Crystal & Space group & Functional & Result \\
\hline
tetragonal YInSn$_2$ & P4/mmm & r2SCAN meta-GGA & DOS(E$_F$) (with SOC) 0.43 per eV per atom \\
orthorhombic LaNiAu$_2$ & Cmcm & r2SCAN meta-GGA & Im ε$_{inter}$ at ħω = 0.5 eV 51; Im ε$_{inter}$ at ħω = 0.75 eV 51; Im ε$_{inter}$ at ħω = 1 eV 32; Im ε$_{inter}$ at ħω = 1.25 eV 23; Im ε$_{inter}$ at ħω = 1.5 eV 19; Im ε$_{inter}$ at ħω = 2 eV 19 \\
cubic Ca$_2$ZnGa & Fm$\bar{3}$m & r2SCAN meta-GGA & average Bader volume per Ca atom 15.1 Å3; average Bader volume per Zn atom 30.7 Å3; average Bader volume per Ga atom 36.3 Å3 \\
monoclinic (CO$_2$)(Cl$_2$) & C2/m & r2SCAN+rVV10 shifted to the HSE06 gap & E$_{onset}$ (direct absorption, α = 1/μm) 4.76 eV; calculated optical absorption onset relative to E$_g$ 0.17 eV; E$_{onset}$ (direct absorption, α = 10/μm) 6.92 eV; α at 589 nm (direct transitions only) 0.00 per μm; limiting efficiency of a 0.5-micrometre-thick solar cell based on the direct absorption spectrum 0.0 % \\